orthorhombic Ga2IrRhY2 (space group Pmc2_1) by r2SCAN meta-GGA -> nearest neighbours (Rh–Ga) 2.55 Å, nearest neighbours (Ir–Ga) 2.56 Å, nearest neighbours (Y–Ir) 2.95 Å, nearest neighbours (Y–Rh) 2.95 Å
monoclinic C15H10F3NO2 (space group P2_1) by HSE06 hybrid DFT -> computed least direct gap 3.68 eV, computed band gap with spin-orbit coupling 3.66 eV
triclinic C16H12N2O4S (space group P-1) by r2SCAN+rVV10 -> mean Bader charge (C) 0.27 e, mean Bader charge (H) 0.16 e, mean Bader charge (O) -1.22 e, mean Bader charge (N) -0.90 e, mean Bader charge (S) 0.32 e
orthorhombic AuF2 (space group Immm) by r2SCAN+rVV10 -> elastic constant (C44) 10.7 GPa, elastic constant (C55) 6.2 GPa, elastic constant (C66) 7.4 GPa
monoclinic La2SiZn (space group P2_1/m) by r2SCAN meta-GGA -> field gradient Vzz (Si) 1.05 ×10²¹ V/m²
rhombohedral PdZn16Zr2 (space group R3m) by r2SCAN meta-GGA -> states at the Fermi level per eV per atom of its element (Zr 4d) 1.16, states at the Fermi level per eV per atom of its element (Pd 4d) 0.17, states at the Fermi level per eV per atom of its element (Zn 3d) 0.007
thiospinel Cr2MgS4 by GW (G0W0@r2SCAN) -> computed least direct gap 2.54 eV, computed band gap with spin-orbit coupling 2.54 eV, distance between the two spins' valence tops 0.56 eV, distance between the two spins' conduction bottoms 0.11 eV, quasiparticle weight at valence top 0.70, quasiparticle weight at conduction bottom 0.71
tetragonal Nb5Ta2Ti (space group I4/mmm) by r2SCAN meta-GGA -> mean Bader charge (Ti) 0.91 e, mean Bader charge (Ta) -0.18 e, mean Bader charge (Nb) -0.11 e